Computed values

## magnesium osmium oxide (MgOs2O6) [P42/mnm]
r2SCAN results
mean Bader charge (Mg): 1.77 e
mean Bader charge (Os): 2.39 e
mean Bader charge (O): -1.09 e

## Sr2Cu3ZnSn4 intermetallic [P-4m2]
r2SCAN results
mean Bader charge (Sr): 1.39 e
mean Bader charge (Cu): -0.41 e
mean Bader charge (Zn): -0.07 e
mean Bader charge (Sn): -0.37 e

## barium zirconium oxide (Ba2Zr6O13) [C2/m]
r2SCAN results
mean Bader charge (Ba): 1.64 e
mean Bader charge (Zr): 2.45 e
mean Bader charge (O): -1.38 e

## AgIn2Te3At [Cm]
r²SCAN+rVV10 results
mean Bader charge (Ag): 0.15 e
mean Bader charge (In): 0.83 e
mean Bader charge (Te): -0.50 e
mean Bader charge (At): -0.31 e

## palladium tin telluride (Pd15Sn4Te) [P4/mmm]
r2SCAN results
mean Bader charge (Pd): -0.25 e
mean Bader charge (Sn): 0.87 e
mean Bader charge (Te): 0.30 e

## potassium praseodymium thulium selenide (K3PrTm2Se6) [C2/m]
r²SCAN+rVV10 results
mean Bader charge (K): 0.80 e
mean Bader charge (Pr): 1.90 e
mean Bader charge (Tm): 1.92 e
mean Bader charge (Se): -1.35 e

## Y5Al2Sn intermetallic [I4/mcm]
r2SCAN results
mean Bader charge (Y): 1.34 e
mean Bader charge (Al): -2.06 e
mean Bader charge (Sn): -2.44 e

## NaCuTiSeS2 [Cmcm]
r2SCAN results
mean Bader charge (Na): 0.88 e
mean Bader charge (Cu): 0.40 e
mean Bader charge (Ti): 1.80 e
mean Bader charge (Se): -0.93 e
mean Bader charge (S): -1.08 e

## Ba2SiO2S2 [P21/m]
r2SCAN results
mean Bader charge (Ba): 1.56 e
mean Bader charge (Si): 3.03 e
mean Bader charge (O): -1.61 e
mean Bader charge (S): -1.47 e

## sodium calcium gold oxide (Na3Ca2AuO6) [C2/m]
r2SCAN results
mean Bader charge (Na): 0.86 e
mean Bader charge (Ca): 1.54 e
mean Bader charge (Au): 1.55 e
mean Bader charge (O): -1.21 e

## BaLa5Cr5TiO18 [P3]
r²SCAN+U results
mean Bader charge (Ba): 1.55 e
mean Bader charge (La): 2.15 e
mean Bader charge (Cr): 1.86 e
mean Bader charge (Ti): 2.35 e
mean Bader charge (O): -1.33 e

## Ti2V3Co intermetallic [R-3m]
r2SCAN results
mean Bader charge (Ti): 1.16 e
mean Bader charge (V): -0.17 e
mean Bader charge (Co): -1.81 e

## Hf6Fe5Zn intermetallic [Immm]
r2SCAN results
mean Bader charge (Hf): 1.26 e
mean Bader charge (Fe): -1.32 e
mean Bader charge (Zn): -0.94 e

## ZrTi3Ni12 intermetallic [P4/mmm]
r2SCAN results
mean Bader charge (Zr): 1.57 e
mean Bader charge (Ti): 1.47 e
mean Bader charge (Ni): -0.50 e

## Ba3CuRu2O9 [C2/m]
r²SCAN+U results
mean Bader charge (Ba): 1.60 e
mean Bader charge (Cu): 1.30 e
mean Bader charge (Ru): 2.06 e
mean Bader charge (O): -1.14 e

## SrAu2Si2 [I4/mmm]
r2SCAN results
mean Bader charge (Sr): 1.41 e
mean Bader charge (Au): -0.83 e
mean Bader charge (Si): 0.12 e

## Ti8In4BN3 [P-3m1]
r2SCAN results
mean Bader charge (Ti): 1.41 e
mean Bader charge (In): -0.85 e
mean Bader charge (B): -1.96 e
mean Bader charge (N): -1.97 e

## Hf2Pd8P [Immm]
r2SCAN results
mean Bader charge (Hf): 1.86 e
mean Bader charge (Pd): -0.47 e
mean Bader charge (P): 0.06 e

## Sr2Ag4ZnAl3 intermetallic [P-4m2]
r2SCAN results
mean Bader charge (Sr): 1.40 e
mean Bader charge (Ag): -1.36 e
mean Bader charge (Zn): 0.01 e
mean Bader charge (Al): 0.88 e

## CsRh(SO4)2 [P-3]
r2SCAN results
mean Bader charge (Cs): 0.93 e
mean Bader charge (Rh): 1.58 e
mean Bader charge (S): 4.06 e
mean Bader charge (O): -1.33 e

## ScMgZrTi intermetallic [P4mm]
r2SCAN results
mean Bader charge (Sc): 0.90 e
mean Bader charge (Mg): 0.31 e
mean Bader charge (Zr): -0.77 e
mean Bader charge (Ti): -0.44 e

## sodium chromium titanium selenide (Na3Cr2TiSe6) [C2/m]
r2SCAN results
mean Bader charge (Na): 0.85 e
mean Bader charge (Cr): 1.29 e
mean Bader charge (Ti): 1.65 e
mean Bader charge (Se): -1.13 e

## C17H15NO [P-1]
r²SCAN+rVV10 results
mean Bader charge (C): 0.08 e
mean Bader charge (H): 0.08 e
mean Bader charge (O): -1.26 e
mean Bader charge (N): -1.35 e

## Ca2RhCu intermetallic [Amm2]
r2SCAN results
mean Bader charge (Ca): 1.30 e
mean Bader charge (Rh): -1.66 e
mean Bader charge (Cu): -0.94 e